Computed values

## O interstitial defect in a low-density amorphous InGaZnO₄ network (5.53 g cm⁻³)
HSE06 results
remark: a learned potential made the glass; not checked against measurements, and a related check on crystals missed
site-to-site variation (standard deviation) of the 0/-2 defect level: 0.26 eV
intersite standard deviation of the height of the (0/-2) level above the top of the valence band: 0.32 eV

## N-doped amorphous In-Ga-O (one N_O, In:Ga = 1:2)
HSE06 results
remark: a learned potential made the glass; not checked against measurements, and a related check on crystals missed
site-to-site variation (standard deviation) of the +1/-1 defect level: 0.20 eV
intersite standard deviation of the height of the (+1/-1) level above the top of the valence band: 0.22 eV